First-principles data

Calculations on Ta3W5N8 (space group C2/m) with r2SCAN yield an avg. distance from W to its 6 NNs of 2.197 Å and an avg. distance from Ta to its 6 NNs of 2.203 Å. With r2SCAN, we obtain for WRu3O8 (space group Immm, No. 71) an avg. distance from W to its 6 NNs of 1.931 Å.